{"formula": "loss of a single Cl ligand (Al(acac)Cl2* → Al(acac)Cl* + Cl*) on RhAl(110) with mixed Al/Rh termination", "case": "acac: acetylacetonate", "xc": "harmonic transition-state theory on rev-vdW-DF2", "remark": "this method missed its lab check on barriers", "log10 of the forward rate constant in s⁻¹ (200 °C)": 8.6, "log10 of the forward rate constant in s⁻¹ (300 °C)": 9.3, "log10 of the forward rate constant in s⁻¹ (400 °C)": 9.8, "log10 of the backward rate constant in s⁻¹ (300 °C, per site at unit coverages)": 6.6, "log10 of the reaction probability per collision from the gas (300 °C)": 0.0}
{"formula": "a vacancy of Se beside a vacancy of Se across the layer in free-standing monolayer 1T-PtSe2", "xc": "r2SCAN+rVV10", "most stable charge with Fermi level in mid gap [e]": 0.00}
{"formula": "gas-phase reaction cyclo[C(C(CH3)2)CHCHC(CH2)CHCH] → cyclo[C(C(CH2)(CH3))CHCHC(CH2)CHCH] + H", "xc": "ωB97M-V//PBE0-D3(BJ)", "reaction enthalpy at 298 K [kJ/mol]": 275.6}
{"formula": "the gas-phase dissociative electron attachment e⁻ + SiCl2(NHMe2) → SiCl2⁻ + HNMe2", "xc": "ωB97M-V//ωB97X-D3(BJ)", "remark": "not checked against measurements", "thermochemical threshold energy at 0 K [eV]": 0.09}
{"formula": "the reaction Mo((CH3)3CNH)(NH2)* → Mo(NH2)* + (CH3)3CNH* on Mo/N-terminated β-Mo2N(001)", "xc": "harmonic transition-state theory on r2SCAN+rVV10//rev-vdW-DF2", "remark": "the same calculation in rev-vdW-DF2 missed its lab check on barriers; the program warned about an electronic state", "log10 of the forward rate constant in s⁻¹ (200 °C)": 2.1, "log10 of the forward rate constant in s⁻¹ (300 °C)": 4.0, "log10 of the forward rate constant in s⁻¹ (400 °C)": 5.3}
{"formula": "NH2/NH-terminated β-Si3N4(0001) (6.0 NH2 nm⁻², 6.0 NH nm⁻²)", "case": "band of the symmetric C-H stretch of CH3 bonded to N (mixed with the C-H stretch of CH3 bonded to N; 2 modes per cell) at the reacting site after the step N-H* + HfCp(NMe2)3 → N-Hf(C5H5)(NMe2)2* + HNMe2, 1.5 nm² surface cell", "xc": "rev-vdW-DF2", "remark": "the product may have lower forms", "mean length of the stretching bonds [Å]": 1.112}
{"formula": "amorphous Al2O3 with 7.2 F per nm²", "case": "reaction Al* + 3 F* + 2 CH3OH(g) → Al vacancy + AlF(OCH3)2(g) + 2 HF(g) at a top Al atom (originally bonded to 2 O and 2 F), 1.11 nm² cell", "xc": "RPBE//r2SCAN+rVV10", "remark": "r2SCAN+rVV10 missed its lab check on which materials etch; one patch of a glass that a learned potential made; the surface is metastable, as it has a lower form", "overall reaction energy per atom removed [eV]": 2.83}
{"formula": "AlH(N(CH3)2) on W(110)", "xc": "rev-vdW-DF2", "remark": "this method missed its lab check", "formation energy (against Al(s), CH4(g), NH3(g) and H2(g)) [eV]": -0.55}
{"formula": "bare Rh(111)", "case": "reaction Ru(dmbd)(CO)3 → Ru(dmbd)(CO)2* + CO* (dissociative adsorption; dmbd = 2,3-dimethylbutadiene), 0.99 nm² cell", "xc": "r2SCAN+rVV10", "remark": "this method missed its lab check on barriers; no saddle was found; r2SCAN+rVV10's magnetism here may be an artefact; the barrier from the intact adsorbed state is unknown", "activation barrier (from the start of the path) [eV]": 0.00}
{"formula": "Hacac adsorbed on Si-terminated CoSi2(111)", "case": "Hacac: acetylacetone (enol)", "xc": "r2SCAN+rVV10//rev-vdW-DF2", "remark": "the same calculation in rev-vdW-DF2 missed its lab check on binding energies", "harmonic free energy of adsorption at 10 Pa (200 °C) [eV]": 0.31, "harmonic free energy of adsorption at 10 Pa (300 °C) [eV]": 0.62, "harmonic free energy of adsorption at 10 Pa (400 °C) [eV]": 0.91}
{"formula": "elementary step RuH(PF2)2(PF3)* + * → RuH(PF2)2* + PF3* on Ru(0001)", "xc": "rev-vdW-DF2", "remark": "this method missed its lab check; only an estimate, as no saddle converged", "activation barrier from the adsorbed reactant [eV]": 1.32}
{"formula": "gas-phase ion-pair formation e⁻ + Te(NH2)(NEtMe) → Te(NEtMe)⁺ + NH2⁻ + e⁻", "xc": "r2SCAN-D4//ωB97X-D3(BJ)", "remark": "not checked against measurements; a ground state's spin is unsure", "thermochemical threshold energy at 0 K [eV]": 8.78}
{"formula": "one Ge atom filling a monovacancy 2.4 Å beneath the Al(111) surface", "xc": "rev-vdW-DF2", "height of Ge above the clean surface's top atoms [Å]": -2.41, "displacement of Ge from the lattice site [Å]": 0.02, "distance from Ge to the nearest Al [Å]": 2.84, "Bader charge of Ge [e]": -1.06, "largest displacement of a host atom [Å]": 0.02}
{"formula": "the aqueous reaction CH3C(O)OOH + SiH(SiH3)(OSiH3)2 → CH3COOH + SiH(OSiH3)3", "case": "undissociated molecules at 1 mol/L in pure water, no explicit solvent", "xc": "PBE0-D3(BJ)/SMD//B3LYP-D4", "remark": "checked against only a few measurements", "Gibbs energy of reaction at 25 °C [kJ/mol]": -526.6}
{"formula": "bond cleavage in gaseous Al(SiH3)Cl2⁻ yielding Al(SiH3)Cl⁻ and a neutral Cl atom", "xc": "ωB97M-V//ωB97X-D3(BJ)", "remark": "not checked against measurements", "dissociation energy at 0 K [eV]": 4.20}
{"formula": "acid hydrolysis of the Si–Br bond in SiH3-Br by aqueous H3O⁺", "case": "3 additional explicit water molecules, 1 M etchant, associative mechanism", "xc": "DLPNO-CCSD(T)/CBS//B3LYP-D4 plus ωB97M-V/SMD solvation", "remark": "this method missed its lab check; rough, as its top isn't a saddle; probably too high, as the hydronium must stay beside the bond", "Gibbs energy barrier at 25 °C (largest rise from the reactants or any minimum reached first) [kJ/mol]": 62.9, "log10 of the Eyring rate per bond in s⁻¹ (25 °C, 1 mol/L of etchant)": 1.8}
{"formula": "gaseous CF2=CH⁺", "case": "triplet, cation of: 2,2-difluorovinyl radical", "xc": "B2GP-PLYP-D3(BJ)//ωB97X-D3(BJ)", "remark": "a ground state's spin is unsure", "electronic energy of the singlet relative to the triplet [eV]": 0.22}
{"formula": "Ga0.75Sc0.25N (wurtzite), In content 2.08% of cation sites", "case": "no applied stress, one SQS realization with cell contents Ga35Sc12InN48", "xc": "HSE", "remark": "not checked against measurements", "electromechanical coupling kt² [%]": 6.7}
{"formula": "gas-phase DEA reaction TiOCl2 + e⁻ → TiOCl⁻ + Cl", "xc": "ωB97M-V//ωB97X-D3(BJ)", "remark": "not checked against measurements", "thermochemical threshold energy at 0 K [eV]": 2.98}
{"formula": "SiHCH3* → CH3* + SiH* over Ni-terminated δ-Ni2Si (100) (b < a < c)", "xc": "rev-vdW-DF2", "C-Si distance in the transition state (breaking bond) [Å]": 2.71, "magnitude of the transition state's imaginary frequency (rigid slab) [cm-1]": 92, "net Bader charge on the adsorbate in the transition state [e]": 0.26, "zero-point correction to the forward barrier [eV]": -0.06}
{"formula": "amorphous In-Ga-Zn oxide (In:Ga:Zn = 2:1:2)", "case": "In atom (bonded to 5 O; to 6 O without the defect; 2.50 Å from the defect) at an O vacancy holding one H (charge +1; as H on metal; the missing O was bonded to 3 In and 1 Ga; nearest metals Ga at 1.9 Å, In at 2.2 Å, In at 2.4 Å, In at 2.5 Å and Ga at 3.4 Å)", "xc": "HSE06 on r2SCAN geometries", "remark": "such values missed their lab check, which had only other elements; a learned potential made the glass", "quadrupole coupling C_Q of ¹¹⁵In [MHz]": -202}
{"formula": "gas-phase dissociative ionization e⁻ + GaMe2(SiMe3) → GaMe2⁺ + SiMe3 + 2 e⁻", "xc": "B2GP-PLYP-D3(BJ)//ωB97X-D3(BJ)", "remark": "not checked against measurements", "thermochemical threshold energy at 0 K [eV]": 8.82}
{"formula": "Cu(111) (clean) vs. a-HfO2 (6.7 OH nm⁻²)", "case": "initial uptake of (cyclopentadienyl)trimethoxohafnium with no inhibitor, precursor gas at 10 Pa", "xc": "transition-state theory on optB88-vdW//r2SCAN+rVV10 (no better than guessing on published processes)", "remark": "r2SCAN+rVV10 missed its lab check on sticking probabilities; first steps on ideal surfaces, not a film's selectivity; one patch of a glass that a learned potential made; the limits are for a further step that takes 1 s or no time; this approach missed its lab check on selectivity; uptake on HfO2 may be too high", "lower limit of log10 of the uptake rate on Cu(111) over that on HfO2 (150 °C)": -6.0, "lower limit of log10 of the uptake rate on Cu(111) over that on HfO2 (250 °C)": -8.6, "lower limit of log10 of the uptake rate on Cu(111) over that on HfO2 (350 °C)": -10.5, "upper limit of log10 of the uptake rate on Cu(111) over that on HfO2 (150 °C)": -4.4, "upper limit of log10 of the uptake rate on Cu(111) over that on HfO2 (250 °C)": -5.1, "upper limit of log10 of the uptake rate on Cu(111) over that on HfO2 (350 °C)": -5.5}
{"formula": "tetragonal BaTiO3", "case": "interstitial Ru atom (Ru_i)", "xc": "DD-RSH-CAM", "remark": "the perfect host is probably unstable at 0 K", "distance from the Ru atom to its nearest neighbour, O (charge +4) [Å]": 1.88, "distance from the Ru atom to its nearest neighbour, O (charge +3) [Å]": 1.92, "distance from the Ru atom to its nearest neighbour, O (charge +2) [Å]": 2.01, "distance from the Ru atom to its nearest neighbour, O (charge +1) [Å]": 2.08, "distance from the Ru atom to its nearest neighbour, O (charge 0) [Å]": 2.09}